First-principles data

1. isolated Zr atom on defective free-standing ML 1T-ZrS₂ (one V_S, upper S sublayer): r2SCAN+rVV10 (remark: this method missed its lab check) depth of the deepest binding site below the free-atom energy (positive if bound) 5.95 eV, E_TS (through-sheet penetration, free atom = 0) -3.66 eV, most favourable site energy per Zr atom relative to bulk Zr 0.01 eV, relative energy of the pass-through transition state (zero: Zr atom in its bulk) 2.30 eV, ΔE_min (ref. adatom on pristine sheet) -0.56 eV, relative energy of the pass-through transition state (zero: adatom on pristine sheet) 1.73 eV
2. LiNbO3 (R3c), LiNbO3-type structure, in biaxial tension in (11-20), equal strains in the plane, free along its normal: RPBE mean in-plane Cauchy stress at a biaxial strain of 0.8% 1.46 GPa, mean in-plane Cauchy stress at a biaxial strain of 2% 3.44 GPa, mean in-plane Cauchy stress at a biaxial strain of 4% 5.88 GPa, mean in-plane Cauchy stress at a biaxial strain of 6% 6.94 GPa
3. isolated Pt adatom on Ti(0001) under 1.5% biaxial compressive strain: PBEsol (remark: not checked against measurements; the program warned about an electronic state) adatom migration barrier for hopping in the most favourable direction 0.274 eV
4. atom of silicon replacing ruthenium at the coincidence interface joining the (110) face of RuAl to the (0001) face of titanium, substituting on the most open Ru site, one solute atom per 1.26 nm², matched at 10:18 surface cells, rotated by 5.3°, Ti strained by -2.2% and -4.2%: r2SCAN (remark: not checked against measurements; an idealized interface, with no sites tried inside the Ti) impurity segregation energy with respect to a substitutional lattice site in bulk RuAl (negative if bound) 0.30 eV
5. amorphous In-Zn oxide (In:Zn = 5:1), In atom (bonded to 4 O; 3.70 Å from the defect) at interstitial H (charge -1; as H on metal; nearest metals In at 1.8 Å, In at 2.3 Å, In at 2.4 Å, In at 3.6 Å and In at 3.7 Å): r2SCAN (remark: such values missed their lab check, which had only other elements; a learned potential made the glass; usually not the lowest form at this charge; includes a lasting rearrangement of the glass) ¹¹⁵In nuclear quadrupole coupling constant (C_Q) 239 MHz, asymmetry parameter of the nuclear quadrupole interaction 0.16
6. aqueous cleavage of the Si-Ge bond of SiH2-Ge on an edge of a ten-atom cage cut from silicon and capped with H, as on a (100) face, with Si elsewhere (a cluster model of SiGe) by HF, 3 further explicit waters, etchant at 1 mol/L, associative path: ωB97M-V/SMD//B3LYP-D4 (remark: this method missed its lab check) Gibbs free energy of association of the separated reactants into the reactant complex at 25 °C 27.3 kJ/mol, ΔG‡(TS1) vs. separated reactants (Si–F formation + H transfer, 25 °C) 76.1 kJ/mol, relative free energy ΔG of the adduct IM1 at 25 °C (separated reactants taken as zero) 73.1 kJ/mol, relative Gibbs energy ΔG of INT2 (bond cleaved, incoming group bound to the central atom, 25 °C, separated reactants as zero) 77.4 kJ/mol, ΔG‡ of TS3 (step with 2 H transfers) with respect to the separated reactants at 25 °C 77.7 kJ/mol, ΔG_PC relative to isolated reactants (T = 25 °C) -20.0 kJ/mol
7. the gas-phase protolysis AlH(CH3)2 + CH3SH → AlH(CH3S)(CH3) + CH4: PBE0-D3(BJ)//ωB97X-D3(BJ) (remark: the same calculation in ωB97M-V missed its lab check on activation energies) singlet TS enthalpy relative to isolated reactants (T = 298 K) -6.1 kJ/mol
8. gaseous AlF(OH)2, name: fluorodihydroxoaluminium: binary-encounter-Bethe (BEB) theory on G0W0 levels//ωB97X-D3(BJ) (remark: this method missed its lab check) peak electron-impact TICS 7.44 Å²
9. borophosphosilicate glass with a 3:2:14 molar ratio of boron to phosphorus to silicon (model composition Si₂₈B₆P₄O₇₅), reaction P-O + HBr → P-Br + H-O of one molecule with one P-O bond, at one 1.58 Å bond picked for a low transition state and for a low product, with the attacked P bonded to 4 O, and the leaving O to 1 P and 1 Si at an angle of 137° to the bond, at the transition state: r2SCAN+rVV10 (remark: the glass is a bond-switching model; other bonds change too; the highest of 2 saddles; a higher saddle may lie on the way) imaginary normal-mode frequency with the remainder of the glass matrix immobilized 179 1/cm, P–O distance (attacked atom to leaving atom) 2.25 Å, d(P–Br) between the attacked atom and the Br from the molecule 2.23 Å, distance between the Br of the molecule and the transferred H 3.76 Å, distance between the leaving O and the transferred H 1.65 Å
10. Mo on the Si site at the (011) twin boundary in MnP-type NiSi, one solute atom per 0.66 nm²: r2SCAN (remark: not checked against measurements) E_seg at the most stable segregation site, relative to a substitutional site in bulk NiSi (negative if bound) -0.02 eV
11. bare rutile TiO₂(110), ordered monolayer of the carboxylic acid C12H24O2 (R-COOH → RCOO* + H*, R = undecyl, H* on a surface anion): optB88-vdW on rev-vdW-DF2 geometries (remark: not checked against measurements; sensitive to the slab's thickness; a small difference, which magnifies errors; at one density or more, not every molecule is bonded to the surface; at one density or more, protons moved, so the layer isn't quite the equation's product) ΔE per added molecule (3.49 → 5.23 molecules/nm², ΔE < 0 favorable) -2.2 eV
12. aqueous conversion of [Cd(C2H8N2)(OH)(H2O)2]⁺ (distorted trigonal bipyramidal, singlet, ligand bound by 2 amine N) to [Cd(C2H8N2)(OH)(H2O)]⁺ (tetrahedral, singlet, ligand bound by 2 amine N), balanced by liquid water; ligand, in any protonation state: ethylenediamine: LC-ωPBE-D3(BJ)/SMD//B3LYP-D4 with no outer waters (remark: not checked against measurements) ΔG°(25 °C) -6.9 kJ/mol